## reaction Rh(MeCp)(chd)* + O* → Rh(cyclo[CH2CHCHCHCHCH])(MeCp)* + OH* on Rh(111) precovered with 7.6 O per nm², 1.57 nm² cell, chd: 1,3-cyclohexadiene
r2SCAN+rVV10//rev-vdW-DF2 results
remark: the same calculation in rev-vdW-DF2 missed its lab check on clean surfaces' barriers; includes a transfer of charge that depends on the cell, and is probably overstated; the layer has a lower arrangement that the search missed; the layer rearranges into a higher form than its reference, and a lower one may exist; the search may have missed a lower arrangement of the layer; the slab's lower magnetic state isn't used
activation barrier from reactants adsorbed at infinite separation: 0.57 eV

## surface reaction MoI$_{4}$(ads) + SiCl$_{3}$(ads) → MoI$_{3}$(ads) + SiCl$_{3}$I(ads) on Si-terminated Mo$_{5}$Si$_{3}$(110)
rev-vdW-DF2 results
remark: this method missed its lab check; only an estimate, as no saddle converged
activation barrier from reactants adsorbed at infinite separation: 2.64 eV

## reaction Zr(CH3CH(CH2)CH3)Cp2Cl* + H* → ZrCp2Cl* + CH3CH(CH3)CH3* on Al-terminated D023-ZrAl3(110)
rev-vdW-DF2 results
remark: this method missed its lab check; the saddle is only one stage's, and another may be higher; DFT didn't follow the whole path
activation barrier from reactants adsorbed at infinite separation: 1.31 eV

## reaction of adsorbed cyclo[CCHCHCHCHCH] with adsorbed O to adsorbed cyclo[CCCHCHCHCH] and OH on Ir(100)
optB88-vdW//rev-vdW-DF2 results
remark: the same calculation in rev-vdW-DF2 missed its lab check; the barrier may be too low, as DFT didn't follow the whole path
activation barrier from reactants adsorbed at infinite separation: 0.84 eV

## reaction Hf(N(CH3)2)2Cp(NH)* + H* → Hf(N(CH3)2)Cp(NH)* + HN(CH3)2* on Hf/N-terminated HfN(100)
rev-vdW-DF2 results
remark: this method missed its lab check; the barrier may be far too high, as the path may not begin at the reactant's lowest pose
activation barrier from reactants adsorbed at infinite separation: 1.85 eV

## the reaction MoO2F2* + Zn* → MoO2F* + ZnF* on Mo(110) precovered with 14.3 Zn per nm², 1.12 nm² cell
rev-vdW-DF2 results
remark: this method missed its lab check on clean surfaces' barriers; the barrier may be too low, as DFT didn't follow the whole path; only an estimate, as no saddle converged
activation barrier from reactants adsorbed at infinite separation: 0.33 eV